DFT results

PBEsol run on TiGeSi in C2/c, (001) surface, 10.9 Å film finished: work function = 4.03 eV
PET-OMat-S (machine-learned potential) run on HfTiGe2Si2 in C2, (100) surface, 4.4 Å film finished: surface energy = 1.18 J/m2